Q: What does r2SCAN meta-GGA give for zinc scandium nitride (ZnSc6N4) in I4/mmm, no. 139?
A: The minimum over directions of the r2SCAN phonon-limited resistivity ρ at 300 K is 21.00 μΩ-cm, the ratio of the largest to the smallest principal resistivity calculated with r2SCAN is 22.59, the electrical resistivity due to phonon scattering at 77 K, calculated with Ziman's formula and the r2SCAN functional is 2.75 μΩ-cm, the r2SCAN phonon-limited TCR at 300 K is 0.442 % per K, the Drude scattering time τ at 300 K is 18.5 fs and the r2SCAN plasma frequency is 2.93 eV.

Task: estimate the r2SCAN meta-GGA result for niobium ruthenium boride (Nb2RuB2) in P4/mnc, no. 128.
Answer: minimum over directions of the r2SCAN phonon-limited resistivity ρ at 300 K 65.80 μΩ-cm